First-principles data

formula, system, method, remark, result
a-InGaZnO4 at a low density of 5.24 g/cm³, "In atom (bonded to 5 O at 2.05 to 2.33 Å), pristine structure from quench run 3", HSE06 on r2SCAN geometries, "such values missed their lab check, which had only other elements; a learned potential made the glass; the sign means little, as η is near 1", indium-115 quadrupolar coupling C_Q 206 MHz
a-In–Ga–Zn–O with cation ratio In:Ga:Zn = 2:1:1, "In atom (bonded to 6 O; 3.85 Å from the defect) at interstitial H (charge -1; as H on metal; nearest metals In at 1.8 Å, Zn at 2.0 Å, In at 2.8 Å, In at 2.9 Å and Ga at 2.9 Å)", LAK on r2SCAN geometries, "such values missed their lab check, which had only other elements; a learned potential made the glass; usually not the lowest form at this charge", indium-115 quadrupolar coupling C_Q 204 MHz
a-In–Ga–Zn–O with cation ratio In:Ga:Zn = 1:1:2, "In atom (bonded to 5 O; 3.34 Å from the defect) at an O vacancy holding one H (charge -1; as H on metal; the missing O was bonded to 1 Ga and 2 Zn; nearest metals Zn at 1.6 Å, Zn at 1.9 Å, Ga at 2.0 Å, Zn at 2.9 Å and Ga at 3.3 Å)", LAK on r2SCAN geometries, "such values missed their lab check, which had only other elements; a learned potential made the glass; it may ionize in a larger cell; metals trap two of the electrons, and in HSE06 such forms are almost never as stable as charge +1", indium-115 quadrupolar coupling C_Q -299 MHz
a-In–Ga–Zn–O with cation ratio In:Ga:Zn = 5:1:6, "In atom (bonded to 5 O at 2.09 to 2.20 Å), pristine structure from quench run 1", HSE06 on r2SCAN geometries, "such values missed their lab check, which had only other elements; a learned potential made the glass", indium-115 quadrupolar coupling C_Q 389 MHz
amorphous In-Ga-Zn oxide (In:Ga:Zn = 4:2:3), "In atom (bonded to 6 O at 2.12 to 2.39 Å), defect-free, quenched sample 4", r2SCAN with semicore states, "such values missed their lab check, which had only other elements; a learned potential made the glass", indium-115 quadrupolar coupling C_Q -187 MHz
amorphous InZnO_x (In/Zn = 5/1), "In atom (bonded to 6 O at 2.08 to 2.31 Å), pristine structure from quench run 1", r²SCAN, "such values missed their lab check, which had only other elements; a learned potential made the glass", indium-115 quadrupolar coupling C_Q 208 MHz; asymmetry parameter η of the electric field gradient tensor 0.66
amorphous In2O3, "In atom (bonded to 5 O; 3.54 Å from the defect) at interstitial H (charge -1; as a hydroxyl; nearest metals In at 2.6 Å, In at 2.7 Å, In at 2.7 Å, In at 3.2 Å and In at 3.2 Å)", r²SCAN, "such values missed their lab check, which had only other elements; a learned potential made the glass; it may ionize in a larger cell; metals trap two of the electrons, and in HSE06 such forms are almost never as stable as charge +1; includes a lasting rearrangement of the glass", indium-115 quadrupolar coupling C_Q 308 MHz; asymmetry parameter η of the electric field gradient tensor 0.77
amorphous InZnO_x (In/Zn = 1/2), "In atom (bonded to 5 O; 3.75 Å from the defect) at interstitial H (charge -1; as a hydroxyl; nearest metals Zn at 2.3 Å, Zn at 2.6 Å, Zn at 2.6 Å, Zn at 2.6 Å and Zn at 2.7 Å)", LAK on r2SCAN geometries, "such values missed their lab check, which had only other elements; a learned potential made the glass; it may ionize in a larger cell; metals trap two of the electrons, and in HSE06 such forms are almost never as stable as charge +1", indium-115 quadrupolar coupling C_Q -213 MHz
amorphous In-Zn oxide (In:Zn = 2:1), "In atom (bonded to 5 O at 2.06 to 2.28 Å), defect-free, quenched sample 1", r²SCAN, "such values missed their lab check, which had only other elements; a learned potential made the glass", indium-115 quadrupolar coupling C_Q -258 MHz; asymmetry parameter η of the electric field gradient tensor 0.56
amorphous In-Ga-Zn oxide (In:Ga:Zn = 2:2:1), "In atom (bonded to 6 O; 2.82 Å from the defect) at interstitial H (charge -1; as a hydroxyl; nearest metals Zn at 2.5 Å, Ga at 2.5 Å, In at 2.8 Å, Zn at 2.8 Å and In at 3.0 Å)", r²SCAN, "such values missed their lab check, which had only other elements; a learned potential made the glass; metals trap two of the electrons, and in HSE06 such forms are almost never as stable as charge +1", indium-115 quadrupolar coupling C_Q 201 MHz; asymmetry parameter η of the electric field gradient tensor 0.43
a-In–Ga–Zn–O with cation ratio In:Ga:Zn = 4:1:1, "In atom (bonded to 5 O; to 6 O without the defect; 2.43 Å from the defect) at an O vacancy holding one H (charge +1; as H on metal; the missing O was bonded to 2 In and 2 Ga; nearest metals Ga at 1.8 Å, Ga at 2.0 Å, In at 2.3 Å, In at 2.4 Å and Ga at 3.4 Å)", r²SCAN, "such values missed their lab check, which had only other elements; a learned potential made the glass", indium-115 quadrupolar coupling C_Q 232 MHz; asymmetry parameter η of the electric field gradient tensor 0.86
a-In–Ga–Zn–O with cation ratio In:Ga:Zn = 3:1:1, "In atom (bonded to 6 O at 2.10 to 2.44 Å), pristine structure from quench run 3", r²SCAN, "such values missed their lab check, which had only other elements; a learned potential made the glass", indium-115 quadrupolar coupling C_Q -274 MHz; asymmetry parameter η of the electric field gradient tensor 0.31
a-In–Ga–Zn–O with cation ratio In:Ga:Zn = 3:1:2, "In atom (bonded to 5 O; 3.85 Å from the defect) at interstitial H (charge -1; as H on metal; nearest metals Zn at 1.7 Å, In at 1.9 Å, In at 2.8 Å, Zn at 3.0 Å and Zn at 3.2 Å)", HSE06 on r2SCAN geometries, "such values missed their lab check, which had only other elements; a learned potential made the glass; usually not the lowest form at this charge; includes a lasting rearrangement of the glass", indium-115 quadrupolar coupling C_Q 144 MHz
amorphous InZnO_x (In/Zn = 1/1), "In atom (bonded to 5 O; 3.06 Å from the defect) at an O vacancy holding two H (charge 0; as two H on metals; the missing O was bonded to 2 In and 1 Zn; nearest metals Zn at 1.9 Å, In at 2.0 Å, In at 2.1 Å, In at 3.1 Å and In at 3.4 Å)", r²SCAN, "such values missed their lab check, which had only other elements; a learned potential made the glass; includes a lasting rearrangement of the glass", indium-115 quadrupolar coupling C_Q 241 MHz; asymmetry parameter η of the electric field gradient tensor 0.69
a-In–Ga–Zn–O with cation ratio In:Ga:Zn = 5:1:3, "In atom (bonded to 6 O; 2.90 Å from the defect) at interstitial H (charge +1; as a hydroxyl; nearest metals Zn at 2.4 Å, In at 2.7 Å, In at 2.9 Å, In at 2.9 Å and In at 2.9 Å)", LAK on r2SCAN geometries, "such values missed their lab check, which had only other elements; a learned potential made the glass; includes a lasting rearrangement of the glass", indium-115 quadrupolar coupling C_Q -182 MHz
a-In–Ga–Zn–O with cation ratio In:Ga:Zn = 1:2:1, "In atom (bonded to 5 O; to 6 O without the defect; 3.41 Å from the defect) at an O vacancy (charge +2; the missing O was bonded to 2 In and 1 Ga; nearest metals Ga at 2.0 Å, In at 2.0 Å, In at 2.9 Å, In at 3.4 Å and Ga at 3.5 Å)", LAK on r2SCAN geometries, "such values missed their lab check, which had only other elements; a learned potential made the glass; includes a lasting rearrangement of the glass", indium-115 quadrupolar coupling C_Q -271 MHz